Within r2SCAN meta-GGA, Ce3Nd4PmN8 (R-3m, no. 166) is found to have a μ_tot (excl. Nd 4f and Pm 4f moments) of 0.00 μB per formula unit.